Computed values

When Zr5SiBi3 (P63/mcm) is calculated with r²SCAN, the optical dielectric constant (real part, 633 nm) is -1.4 and the ε_2 at 633 nm is 19.

We ran r²SCAN on Hf₃Rh₄Zn (P4/mmm, tetragonal) and found that its optical dielectric constant (real part, 633 nm) is 2.7 and its ε_2 at 633 nm is 10.